First-principles data

Crystal	Symmetry	Functional	Formation energy from the elements [eV atom⁻¹]
triclinic C13H17ClN2O3S	No. 2	r2SCAN+rVV10	-0.2
tetragonal FeNiIrZn	No. 119	DFT (r2SCAN)	-0.2
monoclinic Fe4(PO4)3	No. 9	r2SCAN+U	-2.2
tetragonal V2RhPd	No. 123	DFT (r2SCAN)	-0.3
orthorhombic ZrTiCuZn	No. 28	DFT (r2SCAN)	-0.2
CsRb2InAs2	Ibam	r2SCAN+rVV10	-0.6
tetragonal Hf2Pd2AlBi	No. 122	DFT (r2SCAN)	-0.6
orthorhombic La2Pd6GaB	No. 59	DFT (r2SCAN)	-0.8
tetragonal NiPdZn5	No. 123	DFT (r2SCAN)	-0.2
orthorhombic Y2InAl	No. 38	DFT (r2SCAN)	-0.5
orthorhombic Te3Se	No. 65	r2SCAN+rVV10	0.1
monoclinic HgPu(PO4)2	No. 12	r2SCAN+U	-2.5